Q: What does r2SCAN+U give for Tl$_{3}$MoF$_{6}$ (P2$_{1}$/c) (remark: the magnetic order is undecided)?
A: The maximum on-site magnetic moment is 1.76 μ_B, the J$_{s}$ is 0.18 T and the energy by which FM order is favored over the best competing order is 0.0 meV per magnetic atom.

Task: estimate the r²SCAN result for CrFeB$_{8}$ (P2$_{1}$/c).
Answer: maximum on-site magnetic moment 0.82 μ_B, J$_{s}$ 0.00 T, absolute value of the spin polarization at E$_{F}$ 0.00 % and energy by which FM order is favored over the best competing order -14.3 meV per magnetic atom